Computed values

Compound, Space group, Functional, Magnetic moment [μ_B/atom]
orthorhombic NiZrSb, #62, r2SCAN meta-GGA, 0.00